* amorphous mixed oxide of indium, gallium and zinc in the atomic proportions 4:1:1, O atom (of a hydroxyl; neighbours Ga at 1.84 Å (which has 4 O), In at 2.20 Å (6 O); H at 0.967 Å; 0.97 Å from the defect) at interstitial H (charge -1; as a hydroxyl; nearest metals Ga at 2.5 Å, Zn at 2.7 Å, In at 2.7 Å, Zn at 3.1 Å and In at 3.2 Å): LAK ΔSCF on r2SCAN geometries (remark: a learned potential made the glass; it may ionize in a larger cell; metals trap two of the electrons, and in HSE06 such forms are almost never as stable as charge +1; without the cell's charged background, about 0.2 eV higher per unit of positive charge) O 1s XPS binding energy shift vs. the mean over O atoms in the defect-free film 2.18 eV
* amorphous In-Ga-Zn oxide (In:Ga:Zn = 2:1:2), O atom (neighbours Ga at 1.78 Å (which has 4 O), Ga at 1.91 Å (5 O), In at 2.15 Å (6 O)), defect-free, quenched sample 4: r2SCAN ΔSCF (remark: not checked against measurements; a learned potential made the glass) O 1s XPS binding energy shift vs. the mean over O atoms in the defect-free film -0.11 eV
* amorphous mixed oxide of indium, gallium and zinc in the atomic proportions 1:2:1, O atom (neighbours Ga at 1.84 Å (which has 4 O), Ga at 1.90 Å (4 O), In at 2.13 Å (5 O); 3.38 Å from the defect) at an O vacancy holding one H (charge -1; as H on metal; the missing O was bonded to 3 In and 1 Ga; nearest metals Ga at 2.3 Å, In at 2.3 Å, In at 2.4 Å, In at 2.5 Å and Zn at 3.1 Å): LAK ΔSCF on r2SCAN geometries (remark: not checked against measurements; a learned potential made the glass; it may ionize in a larger cell; metals trap two of the electrons, and in HSE06 such forms are almost never as stable as charge +1; includes a lasting rearrangement of the glass; without the cell's charged background, about 0.2 eV higher per unit of positive charge) O 1s XPS binding energy shift vs. the mean over O atoms in the defect-free film -0.14 eV
* bixbyite Y2O3, Y vacancy, charge -3, on the Y site with 6 O at 2.28 Å, atom: O with 3 Y at 2.13 to 2.24 Å, 2.6 Å from the defect: r2SCAN ΔSCF (remark: such values missed their lab check) O 1s core-level shift (CLS) referenced to the ideal bulk crystal -1.47 eV, initial-state component of the oxygen 1s XPS chemical shift, referenced to the defect-free host -1.46 eV, final-state contribution to the O 1s core-level shift relative to the perfect crystal -0.01 eV
* fluorinated monoclinic HfO2(-111) surface (18.3 F/nm²), O atom (bonded to H and C, and to Hf of the surface; donating an H bond to F) of intact adsorbed iPrOH, surface coverage 0.76 nm⁻²: HSE06 ΔSCF on r2SCAN+rVV10 geometries (remark: not checked against measurements; the surface is metastable, as it has a lower form; a bond of the surface opens) core-level O 1s binding-energy shift (relative to O bonded to H and C in gaseous iPrOH) 1.12 eV
* indium gallium oxide (amorphous, 1 In per 5 Ga), O atom (neighbours Ga at 1.81 Å (which has 4 O), Ga at 2.03 Å (6 O), In at 2.20 Å (5 O)), undefected host, quenched structure no. 1: r2SCAN ΔSCF (remark: not checked against measurements; a learned potential made the glass) O 1s XPS binding energy shift vs. the mean over O atoms in the defect-free film -0.19 eV
* amorphous Ga2O3, O atom (of a hydroxyl; neighbours Ga at 1.95 Å (which has 5 O), Ga at 1.96 Å (5 O); H at 0.975 Å; 0.98 Å from the defect) at interstitial H (charge +1; as a hydroxyl; nearest metals Ga at 2.3 Å, Ga at 2.4 Å, Ga at 2.5 Å, Ga at 2.7 Å and Ga at 3.1 Å): HSE06 ΔSCF on r2SCAN geometries (remark: a learned potential made the glass; without the cell's charged background, about 0.2 eV higher per unit of positive charge) O 1s XPS binding energy shift vs. the mean over O atoms in the defect-free film 1.14 eV
* silicon (100) surface (2×1) whose dimers each carry one hydrogen atom and one OH group, with all the groups on the same side of the row, O atom (in CH2O2; bonded to C, and to Si of the surface) of reacted HCOOH (inserted into a surface Si-Si bond), surface coverage 0.85 nm⁻²: PBEsol ΔSCF on r2SCAN+rVV10 geometries (remark: not checked against measurements; other products may be lower) ΔBE(O 1s) vs. O bonded to C in HCOOH(g) -2.65 eV
* bilayer of a-ZrO2 on top of a-Al2O3, O atom (bonded to 3 Al at 1.77 to 1.80 Å; 4.7 Å from the defect's centre; 3.4 Å into the amorphous Al2O3 from the interface) at an O vacancy (charge 0; 5.2 Å into the amorphous Al2O3 from the interface) in a stack: HSE06 ΔSCF (remark: atoms' shifts narrowly missed their lab check; one small model of the interface) O 1s core-level shift (CLS) referenced to the same atom in the defect-free cell -0.11 eV
* zincite (ZnO), zinc–oxygen divacancy, charge 0, atom: O with 3 Zn at 1.88 to 1.89 Å, 2.1 Å from the defect: PBEsol ΔSCF on r2SCAN geometries (remark: such values missed their lab check) O 1s core-level shift (CLS) referenced to the ideal bulk crystal -1.12 eV
* bixbyite In2O3 (Ia-3), complex of the O self-interstitial and a W-on-In substitution, charge +1, on the In site with 6 O at 2.13 to 2.23 Å, atom: O with 1 W at 1.93 Å and 3 In at 2.27 to 2.40 Å, 1.9 Å from the defect: HSE06 ΔSCF on r2SCAN geometries (remark: such values missed their lab check) O 1s core-level shift (CLS) referenced to the ideal bulk crystal 1.02 eV
* amorphous Al2O3 film on ZnO(11-20), O atom (bonded to 3 Al at 1.79 to 1.80 Å; 5.2 Å into the amorphous Al2O3 from the interface) in a stack: PBEsol ΔSCF on HSE06 geometries (remark: atoms' shifts narrowly missed their lab check; one small model of the interface; includes this model's interface dipole) ΔBE(O 1s) vs. the ZnO interior mean 0.97 eV, initial-state component of the oxygen 1s chemical shift from the mean peak position inside the ZnO -0.42 eV, screening contribution to the O 1s binding energy shift relative to the average in the ZnO interior 1.39 eV
* amorphous In-Ga-Zn oxide (In:Ga:Zn = 1:3:2), O atom (neighbours Ga at 1.89 Å (which has 5 O), Zn at 1.97 Å (4 O), In at 2.02 Å (4 O); 3.06 Å from the defect) at an O vacancy holding two H (charge 0; as two H on metals; the missing O was bonded to 2 In, 1 Ga and 1 Zn; nearest metals In at 1.6 Å, Ga at 1.8 Å, Zn at 2.7 Å, In at 3.3 Å and Ga at 3.8 Å): HSE06 ΔSCF on r2SCAN geometries (remark: not checked against measurements; a learned potential made the glass; the structure isn't a minimum in HSE06; includes a lasting rearrangement of the glass) O 1s XPS binding energy shift vs. the mean over O atoms in the defect-free film -0.43 eV
* amorphous SiO2 with 4.1 OH groups/nm², O atom (in a molecule with no bond to the surface; bonded to P; accepting 2 H bonds from O) of intact adsorbed BuPO3H2, surface coverage 0.69 nm⁻²: PBEsol ΔSCF on r2SCAN+rVV10 geometries (remark: not checked against measurements; one small patch, and a learned potential made the glass; the surface is metastable, as it has a lower form) core-level O 1s binding-energy shift (relative to O bonded to P in gaseous BuPO3H2) 0.40 eV
* amorphous SiO2 between W(110) electrodes with 1.8 more O per nm², O atom (bonded to 1 Si at 1.67 Å and 1 W at 1.91 Å with an angle of 103°; 2.1 Å into the amorphous SiO2 from the electrode's outer plane) in a stack: r2SCAN ΔSCF (remark: atoms' shifts narrowly missed their lab check; one small model of the interface; the stack has a lower, rebuilt form; the shift's zero is unsure by a few tenths of an eV) O 1s binding energy shift relative to the average in amorphous SiO2 at 3 to 5.5 Å from the metal -2.55 eV
* non-crystalline InGaZnO4 formed by cooling at 270 kelvin per picosecond, O atom (of a hydroxyl; neighbours Ga at 1.91 Å (which has 3 O), In at 2.31 Å (6 O), In at 2.44 Å (5 O); H at 1.016 Å; 1.02 Å from the defect) at interstitial H (charge -1; as a hydroxyl; nearest metals Ga at 2.3 Å, Ga at 2.6 Å, In at 2.9 Å, Ga at 2.9 Å and Zn at 3.0 Å): r2SCAN ΔSCF (remark: a learned potential made the glass; metals trap two of the electrons, and in HSE06 such forms are almost never as stable as charge +1; includes a lasting rearrangement of the glass; without the cell's charged background, about 0.2 eV higher per unit of positive charge) O 1s XPS binding energy shift vs. the mean over O atoms in the defect-free film 1.00 eV
* o-Hf0.5Zr0.5O2(100) on a-SiO2, O atom (bonded to 1 Si at 1.60 Å and 1 Zr at 2.04 Å with an angle of 103°; 0.9 Å into the amorphous SiO2 from the interface) in a stack: HSE06 ΔSCF (remark: atoms' shifts narrowly missed their lab check; one small model of the interface; the alloy is an ordered stand-in; includes this model's interface dipole) O 1s core-level shift relative to the mean binding energy inside orthorhombic Hf0.5Zr0.5O2 -0.44 eV
* amorphous In-Zn oxide (In:Zn = 1:5), O atom (of a hydroxyl; neighbours Zn at 2.07 Å (which has 4 O), Zn at 2.08 Å (4 O), In at 2.30 Å (5 O); H at 0.973 Å; 0.97 Å from the defect) at an O vacancy holding two H (charge +2; as one H on metal and a hydroxyl; the missing O was bonded to 3 In; nearest metals In at 2.1 Å, In at 2.2 Å, In at 2.9 Å, Zn at 3.5 Å and In at 3.6 Å): r2SCAN ΔSCF (remark: a learned potential made the glass; without the cell's charged background, about 0.2 eV higher per unit of positive charge) O 1s XPS binding energy shift vs. the mean over O atoms in the defect-free film 1.77 eV
* amorphous mixed oxide of indium, gallium and zinc in the atomic proportions 2:1:1, O atom (neighbours Zn at 1.96 Å (which has 4 O), In at 2.09 Å (6 O), In at 2.10 Å (6 O)), undefected host, quenched structure no. 2: LAK ΔSCF on r2SCAN geometries (remark: not checked against measurements; a learned potential made the glass) O 1s XPS binding energy shift vs. the mean over O atoms in the defect-free film -0.69 eV
* HfO2/SiO2/Si(001) stack with Al doping in the dielectric, O atom (bonded to 2 Si at 1.59 to 1.66 Å with an angle of 150°; 3.3 Å from the defect's centre; 1.0 Å into the amorphous SiO2 from the Si/SiO2 interface at the channel's upper face) at a Si dangling bond (backed by three Si) (charge -1; 0.3 Å into the Si from the Si/SiO2 interface at the channel's upper face) in a stack: r2SCAN ΔSCF on HSE06 geometries (remark: atoms' shifts narrowly missed their lab check; one small model of the interface) O 1s core-level shift relative to the mean binding energy inside the defect-free amorphous SiO2 on the channel's upper face -1.19 eV
* clean (0001) surface of hexagonal La2O3, surface O atom (bonded to 5 La; 2.0 Å below the adsorbate-free surface's top heavy atom) beside the adsorbed product of the step HfCl4 → HfCl3* + Cl*, surface coverage 0.83 nm⁻²: HSE06 ΔSCF on r2SCAN+rVV10 geometries (remark: its lab check passed, but had no case like this; the substrate's O line converged slowly; the product may have lower forms; a little less sure, as it converged slowly) O 1s binding energy shift relative to the substrate peak -0.18 eV
* amorphous In-Ga-Zn oxide (In:Ga:Zn = 4:2:3), O atom (neighbours In at 2.05 Å (which has 4 O), In at 2.07 Å (6 O), In at 2.10 Å (5 O); 2.6 Å from the defect) at an O vacancy (charge 0; the missing O was bonded to 1 In, 1 Ga and 1 Zn; nearest metals Ga at 1.5 Å, Zn at 1.6 Å, In at 2.1 Å, In at 3.2 Å and In at 3.4 Å): LAK ΔSCF on r2SCAN geometries (remark: not checked against measurements; a learned potential made the glass) O 1s XPS binding energy shift vs. the mean over O atoms in the defect-free film -0.06 eV
* amorphous mixed oxide of indium, gallium and zinc in the atomic proportions 10:1:1, O atom (of a hydroxyl; neighbours In at 2.29 Å (which has 6 O), In at 2.34 Å (6 O), In at 2.43 Å (6 O); H at 0.974 Å; 0.97 Å from the defect) at interstitial H (charge +1; as a hydroxyl; nearest metals In at 2.6 Å, In at 2.7 Å, In at 2.7 Å, Ga at 2.9 Å and In at 3.0 Å): HSE06 ΔSCF on r2SCAN geometries (remark: a learned potential made the glass; without the cell's charged background, about 0.2 eV higher per unit of positive charge) O 1s XPS binding energy shift vs. the mean over O atoms in the defect-free film 1.65 eV
* SiO2 on (110) silicon (model 2), O atom (bonded to 2 Si at 1.61 to 1.62 Å with an angle of 122°; 3.3 Å from the defect's centre; 0.5 Å into the amorphous SiO2 from the interface) at a Si dangling bond (backed by three Si, a centre of the Pb family) (charge 0; spin moment 1 μB; 2.2 Å into the Si from the interface) in a stack: PBEsol ΔSCF on HSE06 geometries (remark: atoms' shifts narrowly missed their lab check; one small model of the interface; the mean of any spin-split line) O 1s BE shift (reference: mean peak position inside the amorphous SiO2, defect absent) -1.07 eV
* bilayer of a-SiO2 on top of a-InGaZnO4, O atom (bonded to 1 H at 1.01 Å, 1 Ga at 1.97 Å and 2 In at 2.17 to 2.42 Å; bonded to the added H; 4.1 Å into the amorphous InGaZnO4 from the interface) at Sn on Ga's site with added H (charge +2; 3.1 Å into the amorphous InGaZnO4 from the interface) in a stack: r2SCAN ΔSCF on HSE06 geometries (remark: atoms' shifts narrowly missed their lab check; one small model of the interface) O 1s BE shift (reference: mean peak position inside the amorphous InGaZnO4, defect absent) 2.23 eV
* amorphous mixed oxide of indium, gallium and zinc in the atomic proportions 3:2:1, O atom (neighbours In at 2.04 Å (which has 5 O), In at 2.07 Å (4 O), In at 2.25 Å (4 O); 3.54 Å from the defect) at an O vacancy (charge 0; the missing O was bonded to 2 In and 1 Ga; nearest metals In at 1.8 Å, In at 2.3 Å, Ga at 2.6 Å, Ga at 3.0 Å and Ga at 3.3 Å): HSE06 ΔSCF on r2SCAN geometries (remark: not checked against measurements; a learned potential made the glass; it may ionize in a larger cell) O 1s XPS binding energy shift vs. the mean over O atoms in the defect-free film -0.55 eV
* bilayer of a-Y2O3 on top of a-SiO2, O atom (bonded to 1 Si at 1.59 Å and 1 Y at 2.17 Å with an angle of 139°; 0.5 Å into the amorphous SiO2 from the interface) in a stack: HSE06 ΔSCF (remark: atoms' shifts narrowly missed their lab check; one small model of the interface; includes this model's interface dipole) O 1s binding energy shift relative to the average inside the amorphous Y2O3 1.06 eV
* pristine α-Al2O3(0001), O atom (bonded to C and Si, and to Al of the surface) of intact adsorbed Si(OEt)4, surface coverage 0.73 nm⁻²: HSE06 ΔSCF on r2SCAN+rVV10 geometries (remark: not checked against measurements) O 1s core-level shift (CLS) referenced to O bonded to C and Si in gas-phase tetraethoxysilane 1.39 eV
* Al2O3 on In0.5Ga0.5As(110), O atom (bonded to 2 Al at 1.66 to 1.68 Å with an angle of 137°; 3.0 Å into the amorphous Al2O3 from the interface) in a stack: PBEsol ΔSCF on HSE06 geometries (remark: atoms' shifts narrowly missed their lab check; one small model of the interface; the alloy is an ordered stand-in) O 1s binding energy shift relative to the average inside the amorphous Al2O3 -1.84 eV, O 1s binding-energy shift in the initial-state approximation, referenced to the mean line inside the amorphous Al2O3 layer -1.65 eV, final-state term of ΔE_B(O 1s) relative to the mean line inside the a-Al2O3 -0.19 eV
* indium zinc oxide (amorphous, 5 In per 1 Zn), O atom (neighbours In at 2.01 Å (which has 5 O), In at 2.08 Å (5 O), In at 2.09 Å (6 O)), undefected host, quenched structure no. 1: HSE06 ΔSCF on r2SCAN geometries (remark: not checked against measurements; a learned potential made the glass) O 1s XPS binding energy shift vs. the mean over O atoms in the defect-free film 0.31 eV
* amorphous In-Ga-Zn oxide (In:Ga:Zn = 1:3:6), O atom (neighbours Zn at 1.91 Å (which has 3 O), Ga at 1.93 Å (4 O), Zn at 1.99 Å (4 O), Zn at 2.17 Å (4 O); 2.67 Å from the defect) at an O vacancy (charge 0; the missing O was bonded to 1 Ga and 3 Zn; nearest metals Zn at 1.5 Å, Ga at 1.5 Å, Zn at 2.0 Å, Zn at 2.3 Å and Zn at 3.4 Å): LAK ΔSCF on r2SCAN geometries (remark: not checked against measurements; a learned potential made the glass) O 1s XPS binding energy shift vs. the mean over O atoms in the defect-free film 0.08 eV
* W(110)/a-Al2O3/W(110), O atom (bonded to 1 Al at 1.83 Å and 2 W at 2.02 to 2.08 Å; 1.5 Å into the amorphous Al2O3 from the electrode's outer plane) in a stack: r2SCAN ΔSCF (remark: atoms' shifts narrowly missed their lab check; one small model of the interface; the stack has a lower, rebuilt form; the shift's zero is unsure by a few tenths of an eV) O 1s binding energy shift relative to the average in amorphous Al2O3 at 3 to 5.5 Å from the metal -1.38 eV